Computed values

YAl₃N₄ (Cm), Y-site Sc, ordered alloy by DFT-HSE06 (remark: this charge state isn't settled) → distance from the Sc atom to its nearest neighbour, N (charge +1) 2.00 Å, displacement of the Sc atom from the lattice site (charge +1) 0.04 Å, distance from the Sc atom to its nearest neighbour, N (charge 0) 2.00 Å, displacement of the Sc atom from the lattice site (charge 0) 0.01 Å